DFT results

Calculations on In5Al (#12) with HSE (remark: doubtful: it relaxed to a cell whose proportions differ from the given one's by over 8%) yield a calculated electronic band gap of 0.00 eV.